Zr2SiSb3 (P-4m2) by r²SCAN-L => average DOS within approximately ±0.2 eV of the Fermi level 0.309 states/eV per atom
Hf3ZrB2S2 (P3m1) by HSE06 => average DOS within approximately ±0.2 eV of the Fermi level 0.310 states/eV per atom
La3MgO (Pm-3m) by WC (remark: doubtful) => average DOS within approximately ±0.2 eV of the Fermi level 0.678 states/eV per atom
Si5C3 (Amm2), pressure: 16 GPa by PBEsol+D3(BJ) => average DOS within approximately ±0.2 eV of the Fermi level 0.266 states/eV per atom